DFT results

DFT (r2SCAN) run on Hf5B6 in Cmmm, (010) surface finished: surface energy = 1.98 J/m2
DFT (r2SCAN) run on YTeF in Cmcm, orthorhombic, (041) face finished: surface energy = 0.44 J/m2